First-principles data

AlN(10-10), with one NH2 on each top Al and one H on each top N, after adsorbing 8.6 HCl per nm² (0.93 nm² cell) was studied in HSE06//r2SCAN+rVV10 (remark: a rebuilt layer, which a real surface needn't reach), where its LUMO energy of the top half of the slab with respect to the vacuum level equals -1.58 eV.